Calculated properties

crystal; space group; system; method; calculated band-gap energy [eV]
Ba3Cu4Sb4; C2/m; at 2 GPa; DFT-PBEsol; 0.00
Ca2BiTaO6; Fm-3m; -; TPSS; 1.99